Calculated properties

Formula, Symmetry, Functional, Atomic volume [A^3/atom]
Pd3AgB, Pm-3m, r²SCAN, 14.4